formula  symmetry  case  theory  result
C₆H₈As₂  P2₁/c  at 8 GPa  DFT-r2SCAN  mean electron effective mass 0.53 electron masses
Mn2Fe3Ni2  I4mm  -  MEAM (force field)  elastic constant C44 74.44 GPa; Poisson's ratio (Hill average) 0.354; longitudinal speed of sound in a polycrystal 5.424 km/s; transverse speed of sound in a polycrystal 2.577 km/s; elastic Debye temperature 379.7 K
Ni₅PdCo₆  Immm  -  DFT-r2SCAN  density 9.420 g/cm³; mean distance to the nearest neighbour 2.438 Å; lattice constant a 3.462 Å; lattice constant b 7.320 Å; lattice constant c 10.48 Å; mean distance from the Pd site to its 12 nearest neighbours 2.549 Å
CaYCo2Ga  Imm2  -  MACE-MPA-0 (machine-learned potential)  bulk modulus 76 GPa